DFT results

ωB97M-V//ωB97X-D3(BJ) run on loss of Cl⁻ from gaseous CuCl(NH2)⁻ to give Cu(NH2) (remark: not checked against measurements; the double hybrid and the other functionals disagree) finished: 0 K dissociation energy = 2.61 eV
LAK on r2SCAN geometries run on amorphous InGaZnO4, O atom (bonded to 1 In, 1 Ga and 1 Zn; 3.03 Å from the defect) at an O vacancy (charge 0; the missing O was bonded to 2 In and 1 Zn; nearest metals In at 1.7 Å, In at 2.0 Å, Zn at 2.6 Å, Ga at 3.4 Å and Ga at 3.7 Å) (remark: such values missed their lab check; a learned potential made the glass) finished: ¹⁷O quadrupolar coupling constant C_Q = 4.72 MHz
PBEsol on rescaled r2SCAN geometries run on TiSi (Pnma), interstitial B, under 1 bar each of B2H6 and H2, if no compound forms (remark: not checked against measurements) finished: log₁₀ solubility of B (B/host atomic ratio) at 100 °C = -10.9, log₁₀ solubility of B (B/host atomic ratio) at 400 °C = -3.9
r2SCAN+rVV10 run on one Xe atom on free-standing graphene with a six-atom hole (one ring) whose 6 rim atoms each carry one H, at the transition state for passing through finished: distance to the membrane center plane = 0.00 Å, in-plane offset d_∥ relative to the defect center = 0.00 Å, q_Bader(Xe) = 0.09 e, minimum interatomic distance d_min between guest xenon and the sheet's hydrogen = 2.33 Å, pore expansion (mean in-plane displacement of the nearest atoms away from the guest) = 0.16 Å, maximal single-atom displacement in the host sheet = 1.51 Å
RPBE run on Co (#194), O trapped at a vacancy, ferromagnetic, vacancies in equilibrium, under 1 bar of O2, if no compound forms (remark: not checked against measurements) finished: log₁₀ solubility of O (O/host atomic ratio) at 100 °C = -17.4, log₁₀ solubility of O (O/host atomic ratio) at 400 °C = -11.3, log₁₀ solubility of O (O/host atomic ratio) at 800 °C = -8.4
a collision-limit estimate on ωB97M(2)//PBE0-D3(BJ) run on the gas-phase reaction Mg(acac)2(NH2Me) → Mg(acac)2 + MeNH2, acac: acetylacetonato (remark: not checked against measurements) finished: upper limit of log10 k∞ (k∞ in s⁻¹) at 200 °C = 10.5, upper limit of log10 k∞ (k∞ in s⁻¹) at 300 °C = 11.7, upper limit of log10 k∞ (k∞ in s⁻¹) at 400 °C = 12.6
r2SCAN with half a core hole run on amorphous In-Zn oxide (In:Zn = 1:3), mean spectrum of 8 random O atoms, defect-free, quenched sample 1, 1 eV broadening, energy scale calibrated to ZnO's measured peak (remark: such values missed their lab check; a learned potential made the glass) finished: E_onset (O K-edge, σ = 0.25 Mb) = 531.58 eV, centre of gravity of the oxygen K-edge X-ray absorption spectrum over 528–548 eV = 538.67 eV, location of the 1st of 2 maxima in the O K-edge absorption cross-section = 535.8 eV, O K-edge absorption peak energy (2nd of 2 peaks) = 537.9 eV
transition-state theory on r2SCAN+rVV10 run on methylated amorphous SiO2 with 2.8 Si-CH3/nm² and 1.4 OH/nm² (model of SiOCH), reaction O-H* + Ta(NtBu)(NMe2)3 → O-Ta(NtBu)(NMe2)2* + HNMe2 (Ta(NtBu)(NMe2)3 = (tert-butylimido)tris(dimethylamido)tantalum) at a full inhibitor layer of (dimethylamino)trimethylsilane (bound by SiMe3(NMe2) + H* → SiC3H9* + C2H7N; 0.7 per nm²), 1.45 nm² cell, gas at 10 Pa (remark: not checked against measurements; one patch of a glass that a learned potential made; the slab may have a lower form; with estimated vibrations) finished: Arrhenius activation energy E_a with the adsorbed state as initial state, T = 250 °C = 0.58 eV, log₁₀ of the Arrhenius prefactor for the surface reaction starting from the adsorbed state, in s⁻¹, at 250 °C = 12.6, base-10 logarithm of the unimolecular rate constant from the adsorbed state in s⁻¹ at 250 °C = 7.1, base-10 logarithm of the reverse rate coefficient in s⁻¹ at 250 °C = 5.2, decadic logarithm of the reaction probability per incident molecule at 250 °C = -4.8
ωB97M-V//PBE0-D3(BJ) run on the gas-phase reaction Sc(NEtMe)3 + H2O → Sc(NEtMe)2(OH) + HNEtMe (remark: not checked against measurements) finished: ΔrH(298 K) = -72.4 kJ/mol, Gibbs energy change on reaction at 298 K and 1 bar = -87 kJ/mol, Gibbs energy change on reaction at 500 K and 1 bar = -98 kJ/mol, Gibbs energy change on reaction at 700 K and 1 bar = -109 kJ/mol
r2SCAN-D4//ωB97X-D3(BJ) run on gas-phase dissociation CF3CH=CF2 → CF2=CH + CF3, parent molecule: 1,1,3,3,3-pentafluoropropene (remark: not checked against measurements) finished: bond strength (BDE, 0 K) = 4.43 eV
r²SCAN run on amorphous In-Ga-Zn oxide (In:Ga:Zn = 5:1:6), Zn atom (bonded to 4 O at 1.91 to 2.06 Å), defect-free, quenched sample 3 (remark: such values missed their lab check; a learned potential made the glass) finished: C_Q(⁶⁷Zn) = 33.0 MHz, asymmetry η_Q of the quadrupole coupling tensor = 0.34
r2SCAN + T-matrix and Boltzmann transport run on 4H-SiC, Er at the C position, 4H structure, erbium shifted off the quasicubic carbon site to an interstitial-like position next to the vacancy, 1×10²⁰ defects per cm³ in the +3 charge state, ignoring scattering by free carriers, at 300 K in the relaxation time approximation (remark: this method missed its lab check on dopants that give free carriers; the defect's scattering is probably a little low) finished: ν at 50% cumulative κ_L = 2.1 THz, MFP at the 50% point of the phonon thermal conductivity accumulation function = 780 nm
RPBE//rev-vdW-DF2 run on reaction Cu(hfac)2* → Cu(hfac)* + hfac* on Al-terminated θ-CuAl2(001) precovered with 2.7 CH3 per nm², 1.83 nm² cell, hfac: hexafluoroacetylacetonate (remark: the saddle has no imaginary mode on a rigid slab; the surface itself rearranges) finished: TS energy vs. gas-phase reactant = -2.48 eV, ΔE_a,app (covered − clean), with gas-phase reference states = 0.51 eV
r²SCAN run on amorphous indium zinc oxide with an atomic In:Zn ratio of 1:2, O atom (neighbours Zn at 1.99 Å (which has 4 O), Zn at 1.99 Å (4 O), Zn at 1.99 Å (4 O), In at 2.28 Å (6 O); H at 2.17 Å; 2.17 Å from the defect) at interstitial H (charge 0; as H on metal; nearest metals Zn at 1.7 Å, In at 2.0 Å, Zn at 2.3 Å, In at 2.8 Å and In at 2.9 Å) (remark: a learned potential made the glass; the structure isn't a minimum in HSE06; this form is never the stable one in HSE06) finished: ¹⁷O isotropic hyperfine coupling constant = -39.0 MHz, ¹⁷O hyperfine principal value (smallest in magnitude) = -11.0 MHz, intermediate-magnitude principal value of the ¹⁷O hyperfine tensor = -12.0 MHz, principal ¹⁷O hyperfine coupling constant of largest magnitude = -93.0 MHz
a collision-limit estimate on CCSD(T)//PBE0-D3(BJ) run on gas-phase reaction WI6 → WI5 + I (remark: not checked against measurements; at the collision or kT/h limit) finished: upper limit of log10 k∞ (k∞ in s⁻¹) at 200 °C = 13.0, upper limit of log10 k∞ (k∞ in s⁻¹) at 300 °C = 13.1, upper limit of log10 k∞ (k∞ in s⁻¹) at 400 °C = 13.1
HSE06 on r2SCAN geometries run on amorphous gallium zinc oxide with an atomic Ga:Zn ratio of 2:1, Ga atom (bonded to 4 O; 2.36 Å from the defect) at interstitial H (charge +1; as a hydroxyl; nearest metals Zn at 2.3 Å, Ga at 2.4 Å, Zn at 2.6 Å, Zn at 2.8 Å and Ga at 3.1 Å) (remark: such values missed their lab check; a learned potential made the glass) finished: ⁷¹Ga quadrupole coupling C_Q (eQV_zz/h) = 17.5 MHz
GGA-PBEsol run on Ru (P63/mmc), Hf on Ru's site at the basal ⟨a⟩ edge dislocation, Burgers vector 1/3⟨11-20⟩, line along ⟨1-100⟩, glide plane (0001), one defect per 9.3 Å of line finished: nearest-neighbor distance of Hf at the dislocation core = 2.57 Å, q_Löwdin(Hf) at the dislocation core = 0.09 e, distance r from the core center, most stable site = 1.8 Å, excess Voronoi cell volume at its preferred segregation site in the solute-free core = 8.9 %
r2SCAN+rVV10 run on Al2Me6 adsorbed on hydroxylated α-Al2O3(0001), with 15.3 bridging OH per nm², coverage 0.73 per nm², intact (remark: partly dissociated, with a bond stretched by over 18%) finished: Q_Bader(adsorbate), net = 0.06 e, shift in the local vacuum level above the surface upon adsorption = 1.07 eV
transition-state theory on rev-vdW-DF2//r2SCAN+rVV10 run on clean W(110), reaction Hf(NMe2)4 → C8H23HfN4* + H* (by C-H scission; Hf(NMe2)4 = tetrakis(dimethylamido)hafnium) at a full inhibitor layer of bis(dimethylamino)dimethylsilane (bound by SiMe2(NMe2)2 → SiC4H12N* + C2H6N*; 1.3 per nm²), less one molecule per cell,, 1.48 nm² cell, gas at 10 Pa (remark: not checked against measurements; with estimated vibrations) finished: Arrhenius activation energy E_a with the adsorbed state as initial state, T = 250 °C = 0.35 eV, base-10 logarithm of the unimolecular rate constant from the adsorbed state in s⁻¹ at 250 °C = 9.8, base-10 logarithm of the reverse rate coefficient in s⁻¹ at 250 °C = 4.9, decadic logarithm of the reaction probability per incident molecule at 250 °C = 0.0
scalar-relativistic ωB97M-V run on S + Sr system (two neutral atoms in free space), lowest electronic state found, head-on collision, by centre-of-mass energy (remark: not checked against measurements) finished: classical turning point at 1 eV = 1.870 Å, classical turning point at 3 eV = 1.790 Å, classical turning point at 10 eV = 1.610 Å, classical turning point at 30 eV = 1.344 Å, classical turning point at 100 eV = 1.052 Å, classical turning point at 300 eV = 0.781 Å
r2SCAN+rVV10 run on H adatom on GaN(0001) with 3/4 of the top-layer Ga atoms capped by NH2 and 1/4 by NH3, coverage 0.95 per nm² (remark: a self-trapped state could be lower; the gap nearly closes, so it's sensitive to the cell and method; the slab has an unscreened polarization field) finished: Q_Bader(adsorbate), net = 0.46 e, shift in the local vacuum level above the surface upon adsorption = -0.67 eV, absolute Hirshfeld spin moment of the adsorbate = 0.00 μ_B
DFT-LDA run on wurtzite AlN with In on 8.33% of the cation sites, (0001) film at -1% biaxial strain, one quasi-random Al44In4N48 cell (remark: not checked against measurements) finished: ε_⊥(0) relative to c at fixed strain = 8.22, κ_33 (static, fixed strain) = 9.63
rev-vdW-DF2 run on (0001) surface of β-Si3N4 bearing 6.0 NH2 and 6.0 NH per square nanometer, band of the scissor of NH2 bonded to Hf and Si (one mode per cell) at the reacting site after the step N-H* + Hf(NEtMe)4 → N-Hf(NEtMe)3* + HNEtMe, 1.5 nm² cell (remark: not checked against measurements; the product may have lower forms) finished: absolute IR intensity A per cell (E-field perpendicular to the surface) = 5.2 km/mol
scalar-relativistic r2SCAN run on Cu + Ag system (two neutral atoms in free space), lowest electronic state found, spin-unrestricted (remark: spin-contaminated, so the true ground state's may differ) finished: net number of unpaired electrons at 0.3 Å = 0.00